Computed values

- SrCrO3 (space group P21/m): r2SCAN+U C44 38.6 GPa, C55 95.0 GPa, C66 10.6 GPa, C15 -0.7 GPa, C25 -1.7 GPa, C35 -1.3 GPa
- SrSn2Cl6·5H2O (space group C2/c): r2SCAN+rVV10 C44 10.5 GPa, C55 9.5 GPa, C66 10.0 GPa, C15 3.5 GPa, C25 0.9 GPa, C35 -0.2 GPa
- Fe2HfAl (space group Fm-3m): r2SCAN meta-GGA C11 181 GPa, C12 92.2 GPa, C44 63.4 GPa
- Ba2CuF6 (space group Cmce): r2SCAN meta-GGA C44 35.7 GPa, C55 18.5 GPa, C66 29.4 GPa